Task: estimate the PBEsol on r2SCAN+rVV10 geometries result for a free-standing (101) film of 6 cation layers cut from tetragonal (P42/nmc) Hf0.5Zr0.5O2 (indexed on a 3.6 × 3.6 × 5.2 Å cell, Hf and Zr in alternate planes, bare, doped with 1 Ca for Hf and 1 O vacancy per 45 Å² cell, dopants in the outermost cation layer) (remark: not checked against measurements; the doped film is only metastable).
Answer: doping energy per Ca atom, rock-salt CaO source and m-HfO2 sink -1.449 eV per Ca and vacuum-level step change ΔΔE_vac (doped minus undoped, dopant side minus opposite side) -0.49 eV